Computed values

With r2SCAN, we obtain for a neutral In vacancy (site 5 of 6) in In6AlAs2Sb5 [Cm] (42-atom cell, from the pure elements) (remark: doubtful) a formation energy of 2.97 eV. Calculations on Ni4AgPdSn8 [C2/m] with MACE-MPA-0 (machine-learned potential) yield a volume of 20.2 Å³ per atom. Calculations on a v_As× center in tetragonal MgAg2AsS4 [#82] (32-atom simulation cell) with HSE06 yield a density of states within about 0.4 eV of the Fermi level of 0.227 states/eV per atom. Calculations on the (100) orthorhombic CoPS surface [#31] (film 13.4 angstroms in thickness) with LDA (remark: doubtful: it includes the strain energy of another functional's geometry) yield a surface energy of 1.90 J/m². With HSE06, we obtain for Na4In3RhSe8 [R-3m] a computed band gap of 1.46 eV. Calculations on the (100) tetragonal RbNa2NiO2 surface [#139] (film 9.3 angstroms in thickness) with PBEsol yield a magnetic moment of 0.17 μB per atom. With PBEsol+D3(BJ)-ATM, we obtain for rhombohedral Sb2S2Te [#160] a hole mass (harmonic mean over directions) of 0.150 m_e, a shear modulus (Hill average) of 31.63 GPa, a Young's modulus (Hill average) of 78.92 GPa, an elastic constant C11 of 107.7 GPa and an elastic constant C12 of 29.39 GPa. With HSEsol+SOC, we obtain for hexagonal ScZrIn [#194] (remark: doubtful: the cells may differ in a second way, such as a distortion that only some of them made, so their differences needn't come from the stated change) a density of states within about 0.2 eV of the Fermi level of 1.123 states/eV per atom. With PBEsol, we obtain for a v_W× center (next to 3 Mo, 2 Nb and 3 W) in trigonal NbW4Mo [#156] (36-atom simulation cell) a density of states within about 0.4 eV of the Fermi level of 0.521 states/eV per atom. Calculations on the (010) surface of LaAuS2 [C2/m] (6.9 Å film) with r2SCAN yield an ionization energy of 4.92 eV. Calculations on a Pd_Ir center in tetragonal IrRhNi2 [#119] (1 in every 9 substituted) with r2SCAN yield a density of states within about 0.4 eV of the Fermi level of 1.327 states/eV per atom. With BEEF-vdW, we obtain for cubic ZrCo4Cu [#216] a density of states within about 0.4 eV of the Fermi level of 1.169 states/eV per atom, a spin polarisation near the Fermi level of -64.73 % and a largest spin moment on one atom of 1.335 μB. Calculations on the (110) monoclinic La3IrPt surface [#12] (film 8.2 angstroms in thickness) with r2SCAN yield a mean distance to the nearest neighbour of 2.772 Å, a distance between the film's outermost nuclei of 6.885 Å and a shortest distance between two atoms of 2.682 Å. With HSE06, we obtain for a P_As× center (site 1 of 4) in orthorhombic Ga7P3As4 [#44] (28-atom host supercell, chemical potentials taken from the elemental phases) (remark: doubtful: it includes the strain energy of another functional's geometry) a formation energy of -0.08 eV. With r2SCAN, we obtain for rhombohedral Mg4Au3As [#166] (remark: doubtful: it includes the strain energy of another functional's geometry) a formation energy of -0.54 eV per atom. Calculations on tetragonal ordered Ta0.75Nb0.25Ni [#107] with MACE-MPA-0 (machine-learned potential) yield a volume of 14.5 Å³ per atom.